First-principles data

Task: estimate the ωB97M-V//ωB97X-D3(BJ) result for the gas-phase dissociation cyclohexanone⁺ → C6H9O⁺ (SMILES O=C1[CH]CCCC1) (rearranged) + H (remark: not checked against measurements).
Answer: fragmentation energy at 0 K 2.32 eV

Q: What does CCSD(T)//PBE0-D3(BJ) give for the gas-phase reaction In(NEtMe)3 → In(NHMe)(NEtMe)2 + C2H4 (remark: not checked against measurements)?
A: The enthalpy of reaction at 298 K is 76.5 kJ mol⁻¹.

Q: What does DFT-HSE06 give for a vacancy of Zr in free-standing monolayer ZrNCl (β) (remark: such values missed their lab check)?
A: The (0/-) charge transition level above the VBM is 1.86 eV, the (0/-) charge transition level below the CBM is 1.03 eV, the (0/-1) charge transition level relative to the vacuum level is -5.57 eV, the (-/2-) charge transition level above the VBM is 2.50 eV, the (-/2-) charge transition level below the CBM is 0.39 eV and the (-1/-2) charge transition level relative to the vacuum level is -4.93 eV.

Task: estimate the vdW-DF2 result for H₂O adsorbed on the clean Nb(110) surface (non-dissociative adsorption, θ = 0.81 nm⁻²) (remark: the same calculation in r2SCAN+rVV10 missed its lab check; at best metastable, as a reacted form is lower in r2SCAN+rVV10).
Answer: adsorption energy (negative if bound) -0.52 eV

Task: estimate the B3LYP-D4/C-PCM with no outer waters result for aqueous [Fe(C3H4N2)(OH)(H2O)4]⁺ (octahedral, quintet, ligand bound by 1 ring N, protonated at ring N; ligand, in any protonation state: pyrazole).
Answer: largest harmonic wavenumber 3836 cm^-1

Task: estimate the harmonic transition-state theory on r2SCAN+rVV10//rev-vdW-DF2 result for the reaction Al(iPr-amd)* → Al* + iPr-amd* on Al/Co-terminated CoAl(110) (iPr-amd: N,N'-diisopropylacetamidinate) (remark: the same calculation in rev-vdW-DF2 missed its lab check on barriers; the program warned about an electronic state; DFT didn't follow the whole path; the slab's lower magnetic state isn't used).
Answer: 200 °C forward rate constant, log10(k/s⁻¹) -11.9, 300 °C forward rate constant, log10(k/s⁻¹) -8.0, 400 °C forward rate constant, log10(k/s⁻¹) -5.2 and log₁₀(k_−1/s⁻¹), reverse step, per site with θ = 1 for each reacting adsorbate, T = 300 °C 2.7

Task: estimate the DFT-r2SCAN result for a Ga atom (bonded to 5 O; to 4 O without the defect; 2.41 Å from the defect) at interstitial H (charge -1; as a hydroxyl; nearest metals Ga at 2.3 Å, Ga at 2.4 Å, Ga at 2.4 Å, Ga at 2.9 Å and Ga at 3.0 Å) in amorphous ternary oxide containing gallium and zinc in a mole ratio of 5 to 1 (remark: such values missed their lab check; a learned potential made the glass; metals trap two of the electrons, and in HSE06 such forms are almost never as stable as charge +1).
Answer: C_Q (e²qQ/h) of ⁷¹Ga 9.2 MHz and asymmetry parameter η of the electric field gradient tensor 0.75

Task: estimate the HSE06 at r2SCAN's lattice result for N_O in ordered Hf₀.₅Zr₀.₅O₂ (#7) (polar ortho. phase, Hf and Zr (001) planes stacked alternately, O site of coordination number 4, net charge -1, C1 defect symmetry).
Answer: mean N–Hf distance (defect N to 2 Hf neighbours) 2.123 Å

Task: estimate the r2SCAN on r2SCAN+rVV10 geometries result for a C atom (bonded to 3 H and C; one of 2 alike) of intact adsorbed acetone on TiN(100) (clean surface) (adsorbed at an areal density of 0.86/nm²).
Answer: ground-state Bader charge of C 0.01 e

Task: estimate the RPBE + a Boltzmann size-effect model result for CuNi₂Ti (#59) (averaged over crystal orientations, single-crystalline, specularity p = 0, a axis shorter than b) (remark: not checked against measurements; its bulk resistivity comes from a calculation that missed its lab check).
Answer: thin-film resistivity at 295 K and 5 nm thickness 32.5 μΩ·cm, thin-film resistivity at 295 K and 10 nm thickness 25.4 μΩ·cm, thin-film resistivity at 295 K and 20 nm thickness 21.7 μΩ·cm and thin-film resistivity at 295 K and 50 nm thickness 19.5 μΩ·cm

Q: What does LC-ωPBE-D3(BJ)/SMD//B3LYP-D4 give for the aqueous cleavage of the P-O bond of PO(OH)2-OPO(OH)2 (a cluster model of phosphosilicate glass) by water (helped by H3PO4) (with 3 extra water molecules treated explicitly, 1 mol L⁻¹ etchant, direct pathway involving no adduct) (remark: this method missed its lab check)?
A: The Gibbs free energy barrier at 25 °C (largest rise from the reactants or any preceding minimum) is 127.3 kJ mol⁻¹ and the log10 of the per-bond transition state theory rate in s⁻¹ at 25 °C in 1 M etchant is -9.5.

Q: What does RPBE give for Nᵢ in ditantalum silicide (Ta₂Si) (#140) (remark: not checked against measurements)?
A: The formation energy above that of the most favorable N site, at the Ta-rich extreme where the formation energy of a native defect falls to zero is 0.48 eV, the formation energy above that of the most favorable N site, at the Si-rich extreme where the formation energy of a native defect falls to zero is 0.00 eV and the relative formation energy of N (most stable site = 0) at chemical potentials midway between the two limits is 0.00 eV.